Simulation summary

TiBr4 adsorbed on methylated amorphous SiO2 (a model of SiOCH), with 2.8 Si-CH3 and 1.4 OH per nm² (1.45 nm² cell, gas at 10 Pa) was studied in transition-state theory on r²SCAN+rVV10 (remark: not checked against measurements; one patch of a glass that a learned potential made; the slab may have a lower form), where its log10 θ_eq of the intact molecule at 250 °C, neglecting reactions equals -8.9.

Within transition-state theory on ωB97M-V//r²SCAN+rVV10, Mo(CO)6 adsorbed on a full inhibitor layer of trichloro(propyl)silane (bound by Si(nPr)Cl3 + H* → SiC3H7Cl2* + HCl; 2.7 per nm²), less one molecule per cell, on amorphous Al₂O₃ surface with an OH density of 7.2 nm⁻² (surface cell area 1.11 nm², p = 10 Pa) (remark: not checked against measurements; one patch of a glass that a learned potential made; the slab has a lower form; with estimated vibrations) is found to have a log10 θ_eq of the intact molecule at 250 °C, neglecting reactions of -4.7.

Within transition-state theory on rev-vdW-DF2//r²SCAN+rVV10, bis(ethylcyclopentadienyl)ruthenium adsorbed on a full inhibitor layer of N,N-dimethylaniline (bound by PhNMe2 → C8H10N* + ½ H2; 1.9 per nm²), less one molecule per cell, on pristine Ru(0001) (surface cell area 1.57 nm², p = 10 Pa) (remark: not checked against measurements; with estimated vibrations) is found to have a log10 θ_eq of the intact molecule at 250 °C, neglecting reactions of -6.8.

Mo(CO)6 adsorbed on a full inhibitor layer of hexafluoroacetylacetone (enol) (bound by Hhfac → C5HO2F6* + ½ H2; 2.0 per nm²) on bare W(110) (1.48 nm² cell, gas at 10 Pa) was studied in transition-state theory on optB88-vdW//r²SCAN+rVV10 (remark: not checked against measurements; with estimated vibrations), where its log10 θ_eq of the intact molecule at 250 °C, neglecting reactions equals -7.4.

Within transition-state theory on r²SCAN+rVV10, MoCl5 adsorbed on a full inhibitor layer of butylphosphonic acid (bound by BuPO3H2 → PC4H10O3* + ½ H2; 5.6 per nm²) on TiN(100) (clean surface) (surface cell area 1.78 nm², p = 10 Pa) (remark: not checked against measurements; the adsorbed precursor is ionized, so this holds only at about one per cell; with estimated vibrations) is found to have a log10 θ_eq of the intact molecule at 400 °C, neglecting reactions of -3.9.

Within transition-state theory on optB88-vdW//r²SCAN+rVV10, methanesulfonic acid adsorbed on pristine Cu(111) (surface cell area 0.88 nm², p = 10 Pa) (remark: not checked against measurements) is found to have a log10 θ_eq of the intact molecule at 250 °C, neglecting reactions of -7.2.

Within transition-state theory on rev-vdW-DF2//r²SCAN+rVV10, tetrakis(dimethylamido)titanium adsorbed on a full inhibitor layer of aniline (bound by aniline + OH* → C6H6N* + H2O; 2.7 per nm²), less one molecule per cell, on amorphous TiO2 with 4.1 OH per nm² (1.46 nm² cell, gas at 10 Pa) (remark: not checked against measurements; one patch of a glass that a learned potential made; with estimated vibrations) is found to have a log10 θ_eq of the intact molecule at 250 °C, neglecting reactions of -5.6.

Within transition-state theory on HSE06-D3(BJ)//r²SCAN+rVV10, H2 adsorbed on Si(100)-(2×1), with one H on each dimer atom, carrying the product of Si-H* + MoCl5 → Si-MoCl4* + HCl (surface cell area 1.18 nm², p = 10 Pa) (remark: not checked against measurements) is found to have a log10 θ_eq of the intact molecule at 250 °C, neglecting reactions of -7.0.

MoO2Cl2 adsorbed on a full inhibitor layer of ethanol (bound by EtOH → C2H5O* + ½ H2; 5.4 per nm²) on pristine Co(0001) (surface cell area 1.47 nm², p = 10 Pa) was studied in transition-state theory on r²SCAN+rVV10 (remark: not checked against measurements; it binds more strongly between the inhibitors; rates may be too high at low temperature; the adsorbed precursor is ionized, so this holds only at about one per cell; with estimated vibrations), where its log10 θ_eq of the intact molecule at 400 °C, neglecting reactions equals -7.2.

RuO4 adsorbed on F/NH-terminated amorphous Si₃N₄ (4.3 F nm⁻², 4.3 NH nm⁻²) (surface cell area 1.16 nm², p = 10 Pa) was studied in transition-state theory on r²SCAN+rVV10 (remark: not checked against measurements; one patch of a glass that a learned potential made; the slab has a lower form), where its log10 θ_eq of the intact molecule at 250 °C, neglecting reactions equals -6.4.

Isopropoxodimethylaluminium adsorbed on pristine Mo(110) (surface cell area 1.12 nm², p = 10 Pa) was studied in transition-state theory on rev-vdW-DF2//r²SCAN+rVV10 (remark: this method missed its lab check on desorption), where its log10 θ_eq of the intact molecule at 250 °C, neglecting reactions equals 0.0.

Methoxo(methyl)bis(methylcyclopentadienyl)hafnium adsorbed on Cu2O(100) with 5.6 bridging OH per nm² (a model of copper's native oxide) (1.43 nm² cell, gas at 10 Pa) was studied in transition-state theory on HSE06-D3(BJ)//r²SCAN+rVV10 (remark: not checked against measurements), where its log10 θ_eq of the intact molecule at 250 °C, neglecting reactions equals -3.6.

Tricarbonyl(trimethylenemethane)ruthenium adsorbed on a full inhibitor layer of butanethiol (bound by BuSH + OH* → C4H9S* + H2O; 3.1 per nm²) on amorphous Ta₂O₅ surface with an OH density of 4.7 nm⁻² (surface cell area 1.27 nm², p = 10 Pa) was studied in transition-state theory on HSE06-D3(BJ)//r²SCAN+rVV10 (remark: not checked against measurements; one patch of a glass that a learned potential made; the slab has a lower form; with estimated vibrations), where its log10 θ_eq of the intact molecule at 250 °C, neglecting reactions equals -7.9.